Calculated properties

[r2SCAN+rVV10 with HSE06 band edges] C2/m Nb2Se(001) on Pnma Zr3N4(101) (remark: this method failed a lab check: a barrier's change between two metals on one substrate): Ec − EF at the interface = 0.27 eV, EF − Ev at the interface = 1.68 eV
[r2SCAN+rVV10 with HSE06 band edges] C2/m Ni₃Sn₄ (001) on top of C2/m Gd₃BiO₃ (100) (remark: this method failed a lab check: a barrier's change between two metals on one substrate; 4f levels left out): Ec − EF at the interface = 0.93 eV, EF − Ev at the interface = -0.31 eV